DFT results

W2TaSe4Te2 (P3m1) / mBEEF / near-Fermi-level density of states (DOS, window half-width ≈ 0.2 eV) 0.517 states/eV per atom
Nb2CaO5 (Pmmn) / PBEsol+DMFT / max. long-lived d moment (PM state) 0.000 Bohr magnetons / largest instantaneous d-shell magnetic moment 1.460 Bohr magnetons
NbHf4N4 (I4/m) / r²SCAN / near-Fermi-level density of states (DOS, window half-width ≈ 0.2 eV) 0.297 states/eV per atom
Hf3Co3GeSi2 (P-6) / r²SCAN / volume per atom 14.4 A^3/atom